## Nb$_{2}$Co$_{3}$Ir$_{3}$ (space group Fmmm)
PBEsol results
density of states within about 0.4 eV of the Fermi level: 0.767 states/eV per atom
highest zone-centre vibration of the computed cell: 249.2 cm⁻¹
energy of mixing from NbIr3 and NbCo3 in the Pm-3m structure: 17.01 meV/atom